With r²SCAN+rVV10, we obtain for one Cd atom on a free-standing octahedral (1T) ZrS<sub>2</sub> monolayer missing one S atom from its upper face (at the transition state for passing through) (remark: the spin state depends on the k-mesh) a Hirshfeld-partitioned spin magnetization on Cd of 0.00 μ_B and a total spin moment M<sub>tot</sub> of 0.0 μ_B.